We ran r²SCAN on half-Heusler HfIrSb [F-43m] and found that its mean atomic volume is 20.8 Å3/atom.

When RaCa4Te5 [C2/m] is calculated with r2SCAN+rVV10, the electron effective mass along [10−1] is 0.35 m_e, the electron effective mass along b is 0.36 m_e and the electron effective mass me* at 21° to [101] is 0.45 m_e.

When YPdF5 [P-1] is calculated with r²SCAN, the energy offset between the first and second valence bands is 0.21 eV.

We ran r²SCAN on Hf2CoZn [P4/mmm] and found that its volume-normalised absorption cross-section of a small spherical particle in water over 400–700 nm is 12 μm²/μm³ and its volume-normalised absorption cross-section of a small spherical particle in water over 700–1350 nm is 4.0 μm²/μm³.

We ran r2SCAN+U on Ti3O4 [Fmm2] and found that its electron occupation of the 3d subshell per titanium atom is 2.3, its occupied Ti 3d band centre relative to the VBM is -3.45 eV, its electron occupation of the 2p subshell per oxygen atom is 5.0 and its occupied O 2p band centre relative to the VBM is -5.83 eV.

When C9H17Cl4N3O5Pt [P-1] is calculated with r2SCAN+rVV10, the electron occupation of the 2p subshell per carbon atom is 2.7, the occupied C 2p band centre relative to the VBM is -4.48 eV, the electron occupation of the 2p subshell per oxygen atom is 4.7, the occupied O 2p band centre relative to the VBM is -3.98 eV, the electron occupation of the 3p subshell per chlorine atom is 5.4 and the occupied Cl 3p band centre relative to the VBM is -1.66 eV.

We ran r²SCAN on SrCa3IrO6 [C2] and found that its energy above the hull (EAH) is 31 meV per atom, its E_coh is 5.51 eV/atom, its density ρ is 5.64 g/cm3 and its DFT+SOC formation energy is -2.591 eV/atom.

When Nb4Cr5MnFe2 [Amm2] is calculated with r²SCAN, the electronic DOS at the Fermi energy is 0.87 per eV per atom.